Computed values

Formula  Symmetry  Case  Functional  Remark  Result
CdSe  P63mc  I2 stacking fault on (0001), repeated every 50 Å  r2SCAN  not checked against measurements  calculated band gap reduction 0.015 eV; ΔE_v relative to the perfect crystal 0.002 eV; conduction-band-edge shift with respect to the defect-free crystal, ΔE_CBM -0.013 eV
BP  F-43m  shifted antiphase boundary (APB) on the (110) plane, periodic images 30 Å apart  HSE06 on r2SCAN geometries  not checked against measurements  calculated band gap reduction 0.168 eV; ΔE_v relative to the perfect crystal 0.149 eV; conduction-band-edge shift with respect to the defect-free crystal, ΔE_CBM -0.019 eV; calculated energy gap E_g of the pristine crystal (no fault) 1.960 eV
AlN  P6₃mc  (10-10) Holt-type IDB, with a lateral rigid-body shift off the ideal structure, periodically repeated every 30 Å  TASK on r2SCAN geometries  not checked against measurements  calculated band gap reduction 4.070 eV; ΔE_v relative to the perfect crystal 2.979 eV; conduction-band-edge shift with respect to the defect-free crystal, ΔE_CBM -1.091 eV
GaAs  F-43m  (110) APB, with in-plane displacement from the ideal configuration, normal strain ε_⊥ = −3%, including work against constant σ_⊥, fault repeat distance 29 Å  HSE06 on r2SCAN geometries  not checked against measurements  calculated band gap reduction 0.282 eV; ΔE_v relative to the perfect crystal 0.256 eV; conduction-band-edge shift with respect to the defect-free crystal, ΔE_CBM -0.026 eV; calculated energy gap E_g of the pristine crystal (no fault) 1.411 eV
ZnSe  F-43m  (110) APB, periodic faults 30 Å apart, at +2% equibiaxial in-plane strain, after lateral sliding from ideal registry  r2SCAN  not checked against measurements  calculated band gap reduction 0.892 eV; ΔE_v relative to the perfect crystal 0.658 eV; conduction-band-edge shift with respect to the defect-free crystal, ΔE_CBM -0.234 eV
InP  F-43m  antiphase boundary on (110), after sliding sideways from the ideal structure, under 2% compressive biaxial strain in the plane, repeated every 30 Å  r2SCAN  not checked against measurements  calculated band gap reduction 0.295 eV; ΔE_v relative to the perfect crystal 0.235 eV; conduction-band-edge shift with respect to the defect-free crystal, ΔE_CBM -0.060 eV
InSb  F-43m  coherent twin boundary on (111), a rotation twin, under 3% compressive strain along the plane's normal, counting the work against that constant stress, repeated every 36 Å  r2SCAN  not checked against measurements  calculated band gap reduction 0.035 eV; ΔE_v relative to the perfect crystal 0.034 eV; conduction-band-edge shift with respect to the defect-free crystal, ΔE_CBM -0.001 eV
BeO  P6₃mc  IDB*-type inversion domain boundary on the (10-10) plane, ε_∥ = −2% (biaxial, in-plane, tension positive), repeat distance 30 Å  TASK on r2SCAN geometries  not checked against measurements  calculated band gap reduction 0.043 eV; ΔE_v relative to the perfect crystal 0.035 eV; conduction-band-edge shift with respect to the defect-free crystal, ΔE_CBM -0.008 eV
AlAs  F-43m  (111) coherent twin boundary, ortho-twin, ε_∥ = −2% (biaxial), boundary spacing 36 Å  r2SCAN  not checked against measurements; a shift away from the gap comes only from the repetition  calculated band gap reduction -0.045 eV; ΔE_v relative to the perfect crystal 0.010 eV; conduction-band-edge shift with respect to the defect-free crystal, ΔE_CBM 0.054 eV
Ge  P6₃/mmc  four-layer cubic inclusion on (0001), interface pair recurring every 59 Å  r2SCAN  not checked against measurements; a shift away from the gap comes only from the repetition  calculated band gap reduction -0.030 eV; ΔE_v relative to the perfect crystal -0.021 eV; conduction-band-edge shift with respect to the defect-free crystal, ΔE_CBM 0.008 eV
CdS  P6₃mc  (0001) extrinsic stacking fault, periodic images 51 Å apart  TASK on r2SCAN geometries  not checked against measurements  calculated band gap reduction 0.054 eV; ΔE_v relative to the perfect crystal 0.018 eV; conduction-band-edge shift with respect to the defect-free crystal, ΔE_CBM -0.036 eV
InAs  P6₃mc  IDB*-type inversion domain boundary on the (11-20) plane, periodic images 30 Å apart  HSE06 on r2SCAN geometries  not checked against measurements; a shift away from the gap comes only from the repetition  calculated band gap reduction -0.036 eV; ΔE_v relative to the perfect crystal -0.011 eV; conduction-band-edge shift with respect to the defect-free crystal, ΔE_CBM 0.025 eV
GaN  P6₃mc  I1-type BSF on (0001), periodic images 49 Å apart  TASK on r2SCAN geometries  not checked against measurements  calculated band gap reduction 0.033 eV; ΔE_v relative to the perfect crystal 0.015 eV; conduction-band-edge shift with respect to the defect-free crystal, ΔE_CBM -0.018 eV
CdTe  F-43m  (111) extrinsic stacking fault, periodic images 49 Å apart  TASK on r2SCAN geometries  not checked against measurements; a shift away from the gap comes only from the repetition  calculated band gap reduction -0.006 eV; ΔE_v relative to the perfect crystal 0.003 eV; conduction-band-edge shift with respect to the defect-free crystal, ΔE_CBM 0.009 eV
InN  P6₃mc  IDB*-type inversion domain boundary on the (10-10) plane, ε_zz = −3% (z ∥ plane normal), enthalpy at the corresponding fixed σ_zz, repeat distance 30 Å  HSE06 on r2SCAN geometries  not checked against measurements; a shift away from the gap comes only from the repetition  calculated band gap reduction -0.019 eV; ΔE_v relative to the perfect crystal 0.001 eV; conduction-band-edge shift with respect to the defect-free crystal, ΔE_CBM 0.020 eV
ZnS  P6₃mc  four-layer cubic inclusion on (0001), interface pair recurring every 56 Å  r2SCAN  not checked against measurements; a shift away from the gap comes only from the repetition  calculated band gap reduction 0.025 eV; ΔE_v relative to the perfect crystal -0.001 eV; conduction-band-edge shift with respect to the defect-free crystal, ΔE_CBM -0.026 eV
C  Fd-3m  twin lamella with a thickness of 3d (d = interplanar spacing) on (111), interface pair recurring every 49 Å  HSE06 on r2SCAN geometries  not checked against measurements; a shift away from the gap comes only from the repetition  calculated band gap reduction -0.007 eV; ΔE_v relative to the perfect crystal 0.034 eV; conduction-band-edge shift with respect to the defect-free crystal, ΔE_CBM 0.041 eV
BAs  F-43m  (111) coherent twin boundary, rotation-type twin, boundary-to-boundary separation 36 Å  TASK on r2SCAN geometries  not checked against measurements; a shift away from the gap comes only from the repetition  calculated band gap reduction -0.027 eV; ΔE_v relative to the perfect crystal 0.022 eV; conduction-band-edge shift with respect to the defect-free crystal, ΔE_CBM 0.049 eV
SiC  P6₃mc  stacking fault denoted (3,2) in Zhdanov's notation, lying in the (0001) plane, 4H polytype, Zhdanov symbol read towards the Si-terminated face, fault-fault separation of 53 Å  TASK on r2SCAN geometries  not checked against measurements  calculated band gap reduction 0.211 eV; ΔE_v relative to the perfect crystal 0.006 eV; conduction-band-edge shift with respect to the defect-free crystal, ΔE_CBM -0.205 eV
BN  F-43m  (111) coherent twin boundary, rotation-type twin, normal tensile strain ε_⊥ = 3%, enthalpy at the fixed stress of that strain, twin-to-twin separation 34 Å  HSE06 on r2SCAN geometries  not checked against measurements; a shift away from the gap comes only from the repetition  calculated band gap reduction -0.051 eV; ΔE_v relative to the perfect crystal 0.013 eV; conduction-band-edge shift with respect to the defect-free crystal, ΔE_CBM 0.065 eV
BeTe  F-43m  twin lamella with a thickness of 3d (d = interplanar spacing) on (111), interface pair recurring every 59 Å  TASK on r2SCAN geometries  not checked against measurements; a shift away from the gap comes only from the repetition  calculated band gap reduction -0.019 eV; ΔE_v relative to the perfect crystal 0.013 eV; conduction-band-edge shift with respect to the defect-free crystal, ΔE_CBM 0.032 eV
AlSb  F-43m  hexagonal stacking inclusion, four layers thick, on (111), interface pair recurring every 57 Å  TASK on r2SCAN geometries  not checked against measurements; a shift away from the gap comes only from the repetition  calculated band gap reduction 0.026 eV; ΔE_v relative to the perfect crystal 0.047 eV; conduction-band-edge shift with respect to the defect-free crystal, ΔE_CBM 0.021 eV
MgO  Fm-3m  coherent twin boundary through the anions on (111), repeated every 29 Å  HSE06 on r2SCAN geometries  not checked against measurements  calculated band gap reduction 0.357 eV; ΔE_v relative to the perfect crystal 0.354 eV; conduction-band-edge shift with respect to the defect-free crystal, ΔE_CBM -0.003 eV; calculated energy gap E_g of the pristine crystal (no fault) 6.539 eV
BeSe  F-43m  twin lamella three spacings thick on (111), both faces together, repeated every 54 Å  TASK on r2SCAN geometries  not checked against measurements; a shift away from the gap comes only from the repetition  calculated band gap reduction -0.030 eV; ΔE_v relative to the perfect crystal 0.012 eV; conduction-band-edge shift with respect to the defect-free crystal, ΔE_CBM 0.043 eV
ZnO  P6₃mc  I_2 stacking fault on (0001), ε_∥ = −2% (biaxial, in-plane, tension positive), repeat distance 48 Å  TASK on r2SCAN geometries  not checked against measurements  calculated band gap reduction 0.041 eV; ΔE_v relative to the perfect crystal 0.019 eV; conduction-band-edge shift with respect to the defect-free crystal, ΔE_CBM -0.022 eV
ZnTe  F-43m  shifted antiphase boundary (APB) on the (110) plane, with a lateral rigid-body shift off the ideal structure, periodically repeated every 30 Å  HSE06 on r2SCAN geometries  not checked against measurements; a shift away from the gap comes only from the repetition  calculated band gap reduction 0.044 eV; ΔE_v relative to the perfect crystal 0.075 eV; conduction-band-edge shift with respect to the defect-free crystal, ΔE_CBM 0.031 eV